First-principles data

According to r2SCAN ΔSCF on r2SCAN+rVV10 geometries, an F atom (bonded to Hf of the surface) of reacted ClF3 (split into ClF2 (on O) and F (on Hf)) on monoclinic HfO2 with a fluorinated (001) face carrying bridging fluorine at an areal density of 7.6 nm⁻² (coverage 0.95 per nm²) (remark: not checked against measurements; one of several forms of this termination; the surface is metastable, as it has a lower form; other products may be lower) has a F 1s core-level shift vs. the mean of the 3 F atoms bonded to Cl in gas-phase ClF3 of -3.27 eV, a F 1s CLS, initial-state component, relative to F bonded to Cl in ClF3(g), 3-atom mean of -1.88 eV and a ΔBE_final(F 1s) vs. F bonded to Cl in gas-phase ClF3, averaged over 3 atoms of this kind of -1.39 eV.